Computed values

rock salt CdS (space group Fm-3m, cubic), -1.5% biaxial strain in the (110) plane / DFT-HSE06 / density: 5.999 g/cm³ / mean distance to the nearest neighbour: 2.688 Å / shortest distance from S to its first shell of neighbours: 2.688 Å / longest distance from S to its first shell of neighbours: 2.728 Å / strain normal to the (110) plane: 1.362 % [observed: unstrained CdS (wurtzite, P63mc): density = 4.8261 g/cm³ (298 K, X-ray density)]
Co2GeLa2P2Si (space group P21/m, monoclinic), spins alternating (010) planes / DFT-PBEsol / density: 6.244 g/cm³ / mean distance to the nearest neighbour: 2.441 Å
Li2NaS6Y3 (space group C2/m, monoclinic) / DFT-r2SCAN / density: 3.232 g/cm³ / mean distance to the nearest neighbour: 2.735 Å / lattice constant a: 6.818 Å / lattice constant b: 11.81 Å / lattice constant c: 6.724 Å / β of the conventional cell: 109.7 °
C4H9AsO4S (space group Pc, monoclinic) / HSE06+D3 / density: 1.758 g/cm³ / mean distance to the nearest neighbour: 1.269 Å / lattice constant a: 7.283 Å / lattice constant b: 5.235 Å / lattice constant c: 13.20 Å / β of the conventional cell: 121.1 °